| Compound | Symmetry | System | Functional | Remark | Result |
|---|---|---|---|---|---|
| hexagonal zinc monoxide (ZnO) | P63/mmc, #194 | - | rigid-ion Morse (force field) | doubtful: it includes the strain energy of another functional's geometry | energy difference ΔE with respect to the wurtzite phase 338.6 meV per atom |
| hexagonal Nb1 S8 W3 | P63/mmc, #194 | - | PBE+D3(BJ) | - | electronic density of states near the Fermi level (within about 0.4 eV) 0.250 states/eV per atom; relative energy vs. Pmm2 ordering -4.583 meV per atom |
| NbCoPb | F-43m | +4.5% biaxial strain in the (110) plane, other dimensions held | GW (G₀W₀@PBE) | - | computed lowest direct bandgap 1.294 eV |
| orthorhombic B2 In1 N3 | Cmcm, #63 | - | r2SCAN+rVV10 | - | average volume per atom 10.2 Å^3/atom |